compound & space group & system & functional & remark & result & measured \\
\hline
Ag2Cu8TaY & R3m & +2% biaxial strain in the (0001) plane, other dimensions held & PBE & - & density of states within about 0.4 eV of the Fermi level 0.469 states/eV per atom; energy relative to the unstrained cell 10.04 meV/atom; mean in-plane stress, positive in tension 5.397 GPa & - \\
AlGa5P6 & Cm & +2% biaxial strain in the (001) plane & PBEsol & - & computed smallest direct gap 1.216 eV & - \\
Mo3ReS8 & Pmm2 & - & GFN1-xTB (tight binding) & doubtful: it relaxed to a cell whose proportions differ from the given one's by over 8% & volume 17.7 Å³ per atom & - \\
Ag2AuSn & P3m1 & at 8 GPa & PET-OMat-S (machine-learned potential) & - & volume 18.4 Å³ per atom & - \\
IrLiO6Sr3 & R-3c & +0.5% biaxial strain in the (0001) plane & PBEsol & - & volume 13.5 Å³ per atom & - \\
α-MgCl2 & R-3m & - & PBE+D3(BJ) & - & lattice constant a 3.617 Å; lattice constant c 17.57 Å; density 2.382 g/cm³; mean distance to the nearest neighbour 2.501 Å; shortest distance from Cl to its first shell of neighbours 2.501 Å; longest distance from Cl to its first shell of neighbours 2.501 Å & a = 3.632, c = 17.795 Å, density 2.325 g/cm³ (chloromagnesite) \\
AgCuNa2O4 & Amm2 & - & SevenNet-0 (machine-learned potential) & without LO-TO splitting & top optical phonon 558 cm⁻¹ & - \\
GeSb2Se4 & I-4m2 & - & PW91 & - & energy of formation -0.18 eV per atom & - \\
Ni2O6SbV & R3 & - & r2SCAN & - & largest spin moment on one atom 1.820 μB & - \\
AlB2N3 & Cmc21 & at 4 GPa & PBE & - & hole mass (harmonic mean over directions) 1.225 m_e & - \\
Sn & C2/m & at 0.5 GPa & PBE & - & density 7.021 g/cm³ & Sn (white, tetragonal, I41/amd) at ambient pressure: density 7.31 g/cm³ (298 K) \\
Li4O6VY & C2 & - & PBEsol & - & mean distance from the V site to its 6 nearest neighbours 1.897 Å & - \\